Simulation summary

Crystal; Space group; Method; Result
Mg₈Rh₂Au; #12; DFT (r2SCAN); "modulus of elasticity in shear 27.1 GPa; Young's modulus of elasticity 71.4 GPa; Poisson's ratio 0.32; crystallographic density Dx 5.00 g/cm^3; hydrostatic bulk modulus 63.6 GPa; A^U 3.0"
YCu₂GaSi; #107; DFT (r2SCAN); product of resistivity and electron mean free path along the least favourable axis 14.5 ×10⁻¹⁶ Ω m²
Co5Ir; P-62m; DFT (r2SCAN); "unscreened plasma energy of the conduction electrons 5.35 eV; −Re(ε)/Im(ε) at a wavelength of 633 nm 0.12; total solar absorptance of an opaque surface 33 %; light transmittance τv of a 10 nm layer 11 %; hyperbolic window width 0.00 eV; ⟨ε2^inter⟩ (800–2500 nm) 42"
Fe₆AlGe; #187; DFT (r2SCAN); net spin moment 1.88 μ_B/atom
Pd4CuSb; Cmmm; DFT (r2SCAN); bulk elastic modulus 159 GPa
Ca₂Pd₂AgIn₅; #127; DFT (r2SCAN); "CIE L* 87; CIE 1976 a* coordinate -1; CIELAB b* 6; CIE 1976 a,b chroma 6"
Sc₂PtP; #38; DFT (r2SCAN); "mean Bader effective charge QB of Sc 1.67 e; mean Bader effective charge QB of Pt -1.82 e; mean Bader effective charge QB of P -1.52 e"
Li₄SnGeO₆; #5; DFT (r2SCAN); "energy above the hull (EAH) 11 meV/atom; cohesive energy 4.63 eV atom⁻¹; crystallographic density Dx 4.74 g/cm^3; heat of formation with spin-orbit effects included -2.084 eV atom⁻¹"
CaOsSi; #129; DFT (r2SCAN); "CIE L* 66; CIE 1976 a* coordinate 2; CIELAB b* 0.00; CIE 1976 a,b chroma 2"
CaEuU2O8; R-3m; DFT (r2SCAN); "minimum U–O interatomic distance 1.97 Å; minimum Ca–O interatomic distance 2.43 Å; minimum Eu–O interatomic distance 2.44 Å"
Ca2ZnGa; P4/mmm; DFT (r2SCAN); "zinc 3d occupation number per atom 10; centre of gravity of the occupied Zn 3d states with respect to the Fermi energy -7.19 eV; gallium 4s occupation number per atom 1.7; centre of gravity of the occupied Ga 4s states with respect to the Fermi energy -5.64 eV; gallium 4p occupation number per atom 3.2; centre of gravity of the occupied Ga 4p states with respect to the Fermi energy -1.17 eV"
CaZnGa; #187; DFT (r2SCAN); density of states at the Fermi level 0.38 per eV per atom